* ZrSiO4 in I41/amd, no. 141, vanadium incorporated on the silicon sublattice: r²SCAN with HSE06 band edges (remark: less sure for a partly filled d or f shell; a charge may not be stable; the carriers may be the host's own; the host's gap may be too narrow; this method missed its lab check) transition level above valence band (-1/-2) 6.29 eV, transition level below conduction band (-1/-2) 0.16 eV
* Zn4SeS3 in P-43m, no. 215, niobium incorporated on the zinc sublattice, chemically ordered alloy: r²SCAN with HSE06 band edges (remark: less sure for a partly filled d or f shell; an unsure finite-size correction; the host's gap may be too narrow) transition level above valence band (+3/+2) 0.31 eV, transition level below conduction band (+3/+2) 2.72 eV
* tetragonal SrTiO3 in I4/mcm, Cd on Ti's site, net spin 1 μB at charge +1 and 0 μB at charge 0, in a metastable form at charge 0: HISS (remark: depends on the cell's size; the host itself traps this carrier about as well; may include a distortion of the host itself; this method missed its lab check) transition level above valence band (+1/0) 0.82 eV, transition level below conduction band (+1/0) 3.24 eV
* alpha-GeSe in Pnma, no. 62, silicon incorporated on the selenium sublattice: r²SCAN+rVV10 with HSE06 band edges (remark: a charge may not be stable) transition level above valence band (+2/0) 0.20 eV, transition level below conduction band (+2/0) 1.15 eV
* Cl on N's site beside Cl on N's site in free-standing monolayer h-BN: r²SCAN+rVV10 (remark: the same atoms are lower as another defect; such values missed their lab check) transition level above valence band (0/-1) 4.06 eV, transition level relative to the vacuum level (0/-1) -1.98 eV
* InGaZnO4 (indium gallium zinc oxide) in P2/m, no. 10, vacant gallium site paired with tungsten incorporated on the indium sublattice, ordered-cation cell, In site, coordination number 6 (O), d_avg = 2.19 Å, M = 2 μB (q = +2), M = 1 μB (q = +1): DD-r²SCAN transition level above valence band (+2/+1) 1.35 eV, transition level below conduction band (+2/+1) 2.74 eV
* monoclinic Ga2O3, silicon incorporated on the gallium sublattice paired with magnesium incorporated on the gallium sublattice, lowest formation energy configuration for each q: HSEsol (remark: not checked against measurements) transition level above valence band (+1/0) 0.40 eV, pressure coefficient of the transition level's height above the valence band (+1/0) -7 meV/GPa, pressure coefficient of the transition level's depth below the conduction band (+1/0) 51 meV/GPa
* HfO2 in Pca21, Al on Hf's site next to Ta on Hf's site, in its lowest form at each charge: r²SCAN (remark: not checked against measurements) transition level above valence band (+1/0) 0.22 eV, pressure coefficient of the transition level's height above the valence band (+1/0) -1 meV/GPa, pressure coefficient of the transition level's depth below the conduction band (+1/0) 12 meV/GPa
* MgZnO2 in Pmc21, Bi on Zn's site, an ordered alloy: G₀W₀@r²SCAN + r²SCAN relaxation energies (remark: spin-orbit coupling matters here, and is left out; an unsure finite-size correction; the host's gap may be too narrow; not converged with the cell's size; not checked against measurements) transition level above valence band (+2/+1) 0.97 eV
* zinc-blende SiGe in F-43m, no. 216, copper incorporated on the silicon sublattice, ordered compound, not a random alloy, M_tot(q = -1) = 0 μB, M_tot(q = -2) = 1 μB: HSE (remark: the spin is unsure) transition level above valence band (-1/-2) 0.70 eV, transition level below conduction band (-1/-2) 0.39 eV
* cubic CeO2, palladium interstitial: G₀W₀@r²SCAN + r²SCAN relaxation energies (remark: a lower state may be missing; less sure for a partly filled d or f shell; r2SCAN misplaces the host's 4f levels; a charge may not be stable; the host's gap may be too narrow; a doubtful quasiparticle; not converged with the cell's size; not checked against measurements) transition level above valence band (+1/0) 2.54 eV, transition level above valence band (0/-1) 3.07 eV
* Si-I, substitutional antimony paired with substitutional arsenic, total magnetic moment 0 μB for q = +2 and 1 μB for q = +1: DD-r²SCAN (remark: the pair isn't bound at some charges) transition level above valence band (+2/+1) 0.71 eV, transition level below conduction band (+2/+1) 0.44 eV
* O_i in a-Ga-Zn-O (Ga:Zn = 1:5), at the position where it settles into a peroxide moiety at charge 0, one O bridging Zn atoms at 1.93 and 2.08 Å, the other bridging Zn atoms at 1.94 and 1.98 Å: HSE (remark: a learned potential made the glass; not checked against measurements, and a related check on crystals missed; a single hole may be bound too weakly; one site in one model; includes a lasting rearrangement of the glass; a lower form of another sort isn't counted) transition level above valence band (-1/-2) 0.51 eV
* zinc-blende CdTe in F-43m, Ta on Cd's site: HSE (remark: spin-orbit coupling matters here, and is left out; less sure for a partly filled d or f shell) transition level above valence band (+2/+1) 0.41 eV, transition level below conduction band (+2/+1) 1.17 eV
* quartz (SiO2) in P3221, no. 154, vacant oxygen site paired with aluminum incorporated on the silicon sublattice, net spin moment: 0 μB for charge +1, 1 μB for charge 0, metastable defect configuration for charge 0: DD-r²SCAN (remark: one charge is never the lowest (negative U)) transition level above valence band (+1/0) 7.56 eV, transition level below conduction band (+1/0) 3.02 eV
* Aurivillius-phase SrBi2Ta2O9 in Cmc21, no. 36, gadolinium incorporated on the tantalum sublattice: r²SCAN with HSE06 band edges (remark: the host's gap is unsure; the carriers probably lie mostly on the host's atoms; 4f levels left out) transition level above valence band (0/-2) 1.13 eV, transition level below conduction band (0/-2) 2.63 eV
* Si2CN4 in Aea2, no. 41, vanadium incorporated on the carbon sublattice: G₀W₀@r²SCAN + r²SCAN relaxation energies (remark: less sure for a partly filled d or f shell; an unsure finite-size correction; the carriers may be the host's own; a charge may not be stable; the host's gap may be too narrow; not converged with the cell's size; not checked against measurements) transition level above valence band (-2/-3) 5.72 eV
* alpha-Al2O3 in R-3c, As on O's site, net spin 0 μB at charge +3 and 1 μB at charge +2, in a metastable form at charge +2: DD-r²SCAN (remark: it has rearranged away from the named sites; one charge is never the lowest (negative U)) transition level above valence band (+3/+2) 5.52 eV, transition level below conduction band (+3/+2) 4.63 eV
* O interstitial in 1:4:1 (In:Ga:Zn) amorphous In-Ga-Zn oxide, where, in charge state 0, a peroxide bond joins an O lying 1.94 Å from Ga and 2.22 Å from In to an O lying 1.93 and 2.27 Å from two Ga atoms: r²SCAN (remark: a learned potential made the glass; not checked against measurements, and a related check on crystals missed; one site in one model) transition level above valence band (0/-2) 0.53 eV
* wurtzite GaN in P63mc, Fe on Ga's site next to a vacancy of Ga, net spin 6 μB at charge -2 and 5 μB at charge -3, in a metastable form at charge -3: HISS (remark: the spin is unsure; this method missed its lab check) transition level above valence band (-2/-3) 2.64 eV, transition level below conduction band (-2/-3) 1.42 eV
* Mn substitution at Mo paired with a neighbouring H adatom, free-standing 2D 2H-MoTe2: rev-vdW-DF2 (remark: the same atoms are lower as another defect; its spin or shape changed in this method; such values missed their lab check) transition level above valence band (+1/0) 0.19 eV, transition level below conduction band (+1/0) 0.92 eV, transition level relative to the vacuum level (+1/0) -4.89 eV, transition level above valence band (0/-1) 0.79 eV, transition level below conduction band (0/-1) 0.32 eV, transition level relative to the vacuum level (0/-1) -4.29 eV
* HfSiO4 in I41/amd, no. 141, manganese incorporated on the silicon sublattice: r²SCAN with HSE06 band edges (remark: less sure for a partly filled d or f shell; the host's gap may be too narrow; this method missed its lab check) transition level above valence band (+2/+1) 0.64 eV, transition level below conduction band (+2/+1) 6.60 eV, transition level above valence band (+1/0) 2.20 eV, transition level below conduction band (+1/0) 5.04 eV, transition level above valence band (0/-1) 3.41 eV, transition level below conduction band (0/-1) 3.84 eV
* Al4Sb3As in P-43m, no. 215, iodine incorporated on the arsenic sublattice, chemically ordered alloy: DD-RSH-CAM (remark: spin-orbit coupling matters here, and is left out; a charge may not be stable) transition level above valence band (+2/+1) 1.17 eV, transition level below conduction band (+2/+1) 0.31 eV, transition level above valence band (+1/0) 1.21 eV, transition level below conduction band (+1/0) 0.26 eV
* wurtzite AlN, vacant nitrogen site paired with silicon incorporated on the aluminum sublattice, net spin moment: 1 μB for charge +3, 0 μB for charge +2, metastable defect configuration for charge +3: r²SCAN (remark: one charge is never the lowest (negative U); the pair isn't bound at some charges; one charge would lose its carrier to a band; this method missed its lab check) transition level above valence band (+3/+2) -0.09 eV, transition level below conduction band (+3/+2) 4.99 eV
* diamond (C), substitutional molybdenum, lowest formation energy configuration for each q: HSE transition level above valence band (0/-1) 4.04 eV, pressure coefficient of the transition level's height above the valence band (0/-1) 1 meV/GPa, pressure coefficient of the transition level's depth below the conduction band (0/-1) 4 meV/GPa
* β-Si3N4 in P63/m, no. 176, iron incorporated on the silicon sublattice, lowest formation energy configuration for each q: r²SCAN (remark: not checked against measurements) transition level above valence band (-1/-2) 3.34 eV, pressure coefficient of the transition level's height above the valence band (-1/-2) 15 meV/GPa, pressure coefficient of the transition level's depth below the conduction band (-1/-2) -1 meV/GPa
* an extra Ti atom in amorphous Si4O5N2, mean over cells' lowest sites: HSE06 on r²SCAN geometries (remark: not checked against measurements; a learned potential made the glass; charge or spin leaves the guest in some cells; an electronic state is unsure) transition level above valence band (+3/+2) 0.80 eV, transition level above valence band (+2/+1) 2.07 eV
* cubic Sc2O3 in Ia-3, no. 206, nitrogen incorporated on the oxygen sublattice, net spin moment: 1 μB for charge +4, 2 μB for charge +3, metastable defect configuration for charge +3: r²SCAN (remark: it has rearranged away from the named sites; one charge is never the lowest (negative U); a lower electronic state was found; this method missed its lab check) transition level above valence band (+4/+3) 2.58 eV, transition level below conduction band (+4/+3) 1.86 eV
* Al8SbAs7 in F-43m, no. 216, molybdenum incorporated on the aluminum sublattice, ordered alloy, 16e, local environment 3As+1Sb, average bond 2.49 Å: HSE (remark: less sure for a partly filled d or f shell; a charge may not be stable) transition level above valence band (0/-1) 1.63 eV, transition level below conduction band (0/-1) 0.03 eV
* HfZrO4 (hafnium zirconium oxide) in Pc, no. 7, lanthanum incorporated on the hafnium sublattice paired with fluorine incorporated on the oxygen sublattice, alloy with ordered site occupancies, energetically preferred defect structure taken separately for each charge: DD-r²SCAN (remark: not checked against measurements) transition level above valence band (-1/-2) 5.77 eV, pressure coefficient of the transition level's height above the valence band (-1/-2) 11 meV/GPa, pressure coefficient of the transition level's depth below the conduction band (-1/-2) 3 meV/GPa
* one additional Y atom in an H-free amorphous SiOC network with 9% C, ensemble mean over amorphous models, lowest-energy site in each: PBEsol on r²SCAN geometries (remark: not checked against measurements; the glass is a bond-switching model; a charge between them is left out, as it didn't stay on the guest) transition level above valence band (+3/+1) 1.68 eV
* Ir_i in amorphous La2O3, ensemble mean over amorphous models, lowest-energy site in each: r²SCAN (remark: not checked against measurements; a learned potential made the glass; charge or spin leaves the guest in some cells) transition level above valence band (+1/0) 2.54 eV